- wurtzite gallium nitride (space group P63mc), Mn_Ga–S_N center, charge +1, spin 2, about Cs symmetry, nucleus: Ga with 4 N at 1.94 to 1.98 Å, 3.13 Å from the atom with the most spin, mean of 2 alike: r2SCAN on HSE06 geometries (remark: the isotropic part lacks core polarization; in a test radical the isotropic part was over 25% off the all-electron value) ⁶⁹Ga isotropic hyperfine coupling 13.5 MHz, Ga-69 dipolar hyperfine constant A_dip (A∥ = A_iso + 2A_dip) 0.62 MHz
- monoclinic gallium oxide, F_O–Ti_Ga center, charge +1, spin 1/2, on the O site with 3 Ga at a mean 1.91 Å and the Ga site with 6 O at a mean 2.00 Å, about C1 symmetry, nucleus: Ga with 5 O at 1.91 to 2.00 Å, 3.25 Å from the atom with the most spin: DD-PBE0 on HSE06 geometries (remark: the isotropic part lacks core polarization) ⁶⁹Ga isotropic hyperfine coupling 36.9 MHz, Ga-69 dipolar hyperfine constant A_dip (A∥ = A_iso + 2A_dip) 0.91 MHz
- zinc-blende gallium phosphide, P_Ga, charge +1, spin 1/2, about C3v symmetry, nucleus: Ga with 4 P at 2.34 to 2.39 Å, 6.14 Å from the atom with the most spin, mean of 3 alike: HSE06 (remark: the isotropic part lacks core polarization) ⁶⁹Ga isotropic hyperfine coupling 46.6 MHz, Ga-69 dipolar hyperfine constant A_dip (A∥ = A_iso + 2A_dip) 2.55 MHz